First-principles data

anti-Ruddlesden-Popper Sr4P2O (I4/mmm) | diffusion Monte Carlo on cohesion (with LDA's fixed nodes) | DMC cohesive energy 4.06 eV/atom
SrMg3GeN4 (Cm) | hybrid DFT (HSE06) | calculated Eg^dir 2.45 eV
monoclinic Cu2CdSnSe3S (Cm) | HSE06+D3 | calculated energy gap 0.9 eV
triclinic CuMn2V3(PO4)6 (P1) | hybrid DFT (HSE06) | calculated energy gap 2.5 eV